Calculated properties

CCSD(T) with measured sublimation enthalpies and rev-vdW-DF2's formation energy of the solid run on MoCl₄(g) + 4 SiH₃N(CH₃)₂(g) → MoSi₂(s) + 4 CH₃NCH₂(g) + 2 SiCl₂(g) + 8 H₂(g) finished: 298 K reaction enthalpy = 2.80 eV
CCSD(T) with measured sublimation enthalpies and rev-vdW-DF2's formation energy of the solid run on the reaction TiBr4(g) + 4 SiH3CH3(g) → TiSi2(s) + 2 SiBr2(g) + 4 H2(g) + 4 CH4(g) finished: 298 K reaction enthalpy = 1.32 eV